DFT results

Task: estimate the DFT (PBEsol) result for BaMgBiCl in P4/nmm.
Answer: atomic volume 35.4 Å³ per atom

Task: estimate the MACE-MPA-0 (machine-learned potential) result for ZrHfN in Pmn2<sub>1</sub>.
Answer: incompressibility 176 GPa